{"compound": "ordered In0.5Ga0.5P0.25As0.25Sb0.5", "space_group": "Amm2", "method": "MACE-MPA-0 (machine-learned potential)", "remark": "without LO-TO splitting", "highest phonon wavenumber at q = 0 (without LO–TO splitting) [cm⁻¹]": 291}
{"compound": "Pt2PbSn", "space_group": "Fdd2", "method": "MACE-MPA-0 (machine-learned potential)", "remark": "without LO-TO splitting", "highest phonon wavenumber at q = 0 (without LO–TO splitting) [cm⁻¹]": 171}
{"compound": "RhCuPt3", "space_group": "I4mm", "method": "PET-OMat-S (machine-learned potential)", "remark": "without LO-TO splitting", "highest phonon wavenumber at q = 0 (without LO–TO splitting) [cm⁻¹]": 189}
{"compound": "Fe6Pt5Ni", "space_group": "Immm", "method": "SevenNet-0 (machine-learned potential)", "remark": "without LO-TO splitting", "highest phonon wavenumber at q = 0 (without LO–TO splitting) [cm⁻¹]": 216}
{"compound": "Ga4NP2Sb", "space_group": "P3m1", "method": "PET-OMat-S (machine-learned potential)", "remark": "without LO-TO splitting", "highest phonon wavenumber at q = 0 (without LO–TO splitting) [cm⁻¹]": 546}
{"compound": "Sc2TiNbGe2", "space_group": "P-4m2", "method": "PET-OMAD-S (machine-learned potential)", "remark": "without LO-TO splitting", "highest phonon wavenumber at q = 0 (without LO–TO splitting) [cm⁻¹]": 282}
{"compound": "MgCd5ZnTe7", "space_group": "R3m", "method": "PET-OMAD-S (machine-learned potential)", "remark": "without LO-TO splitting", "highest phonon wavenumber at q = 0 (without LO–TO splitting) [cm⁻¹]": 261}
{"compound": "BaAl2SnO6", "space_group": "R-3", "method": "MACE-MPA-0+D3(BJ) (machine-learned potential)", "remark": "without LO-TO splitting", "highest phonon wavenumber at q = 0 (without LO–TO splitting) [cm⁻¹]": 602}